{"compound": "strontium tantalum arsenide (Sr3TaAs4)", "space_group": "Pnma", "method": "r2SCAN+rVV10", "Vzz(Ta) [×10²¹ V/m²]": 12.7, "ηQ(Ta)": 0.25, "magnitude of the Ta quadrupole coupling constant [MHz]": 975, "frequency of the uppermost Ta NQR line [MHz]": 208}
{"compound": "Sr2NBr", "space_group": "P6_3/mmc", "method": "r2SCAN+rVV10", "magnitude of the N quadrupole coupling constant [MHz]": 0.562, "frequency of the uppermost N NQR line [MHz]": 0.421, "Vzz(Br) [×10²¹ V/m²]": 6.88, "ηQ(Br)": 0.00, "magnitude of the Br quadrupole coupling constant [MHz]": 51.4, "frequency of the uppermost Br NQR line [MHz]": 25.7}
{"compound": "magnesium manganese fluoride (Mg2MnF6)", "space_group": "P4_2/mnm", "method": "r2SCAN+U", "average QTAIM charge of Mg [e]": 1.80, "average QTAIM charge of Mn [e]": 1.66, "average QTAIM charge of F [e]": -0.88}
{"compound": "C2H4LiO5P", "space_group": "P2_1/c", "method": "r2SCAN+rVV10 shifted to the HSE06 gap", "optical absorption edge at 1 μm⁻¹ (direct transitions only) [eV]": 7.10, "calculated offset of the absorption onset above the band gap [eV]": 0.07, "optical absorption edge at 10 μm⁻¹ (direct transitions only) [eV]": 7.17, "direct absorption coefficient at 589 nm [per μm]": 0.00, "η_max of an ideal 0.5 μm thick solar cell (direct transitions only) [%]": 0.0}
{"compound": "Mg-Ti-Rh compound MgTi3Rh4", "space_group": "R-3m", "method": "r2SCAN", "mean interband ε″ (800–2500 nm)": 25}
{"compound": "SrTaSbO6", "space_group": "P-31c", "method": "r2SCAN", "shear modulus [GPa]": 46.6, "elastic modulus (E) [GPa]": 121, "ν": 0.30, "crystal density [g cm⁻³]": 6.17, "hydrostatic bulk modulus [GPa]": 87.3, "universal anisotropy index A^U": 1.3}
{"compound": "FeMg3Ca3NaSi8O24", "space_group": "P2", "method": "r2SCAN+U", "volume per atom [A^3/atom]": 10.9}
{"compound": "Sr3Mg7Pd4", "space_group": "C2/m", "method": "r2SCAN", "heat of formation [eV atom⁻¹]": -0.45}
{"compound": "cesium palladium chloride (CsPd2Cl8)", "space_group": "P2/m", "method": "r2SCAN+rVV10", "mean Cs Bader volume [Å³]": 37.5, "mean Pd Bader volume [Å³]": 13.3, "mean Cl Bader volume [Å³]": 28.1}
{"compound": "C12H26Cl2N2O4Pd", "space_group": "P-1", "method": "r2SCAN+rVV10", "C44 [GPa]": 9.4, "C55 [GPa]": 12.5, "C66 [GPa]": 9.2, "C14 [GPa]": 3.4, "C15 [GPa]": -3.3, "C16 [GPa]": -0.4}
{"compound": "PtTe4Cl", "space_group": "C2/m", "method": "r2SCAN+rVV10", "nearest-neighbour bond length d(Pt–Te) [angstrom]": 2.66, "nearest-neighbour bond length d(Te–Cl) [angstrom]": 2.92}
{"compound": "EuNaSiO4", "space_group": "Pnma", "method": "r2SCAN", "Vzz(Na) [×10²¹ V/m²]": 1.18, "ηQ(Na)": 0.52, "magnitude of the Na quadrupole coupling constant [MHz]": 2.96, "frequency of the uppermost Na NQR line [MHz]": 1.55, "Vzz(Si) [×10²¹ V/m²]": -1.88, "ηQ(Si)": 0.96}
{"compound": "Cs-Na-Hg compound CsNa3Hg", "space_group": "P2_1/m", "method": "r2SCAN", "mean Cs Bader volume [Å³]": 56.0, "mean Na Bader volume [Å³]": 26.0, "mean Hg Bader volume [Å³]": 80.8}
{"compound": "Heusler Ni2ZrIn", "space_group": "Fm-3m", "method": "r2SCAN", "λ at the reflectance dip [nm]": 540, "reflectance at the dip [%]": 40}
{"compound": "MgAu2Zn4", "space_group": "R-3m", "method": "r2SCAN", "number of 5d electrons per gold atom in filled states": 9.8, "gold 5d band centre (filled states only, Fermi level at zero) [eV]": -5.44, "number of 3d electrons per zinc atom in filled states": 10, "zinc 3d band centre (filled states only, Fermi level at zero) [eV]": -7.72}
{"compound": "mercury neptunium chloride (HgNpCl5)", "space_group": "P-1", "method": "r2SCAN+rVV10 shifted to the HSE06 gap", "static refractive index n(0)": 1.94, "clamped-ion dielectric permittivity ε(∞)": 3.76, "589 nm refractive index": 2.01, "birefringence Δn at long wavelengths": 0.121, "optical anisotropy Δn (589 nm)": 0.148, "Abbe number": 16}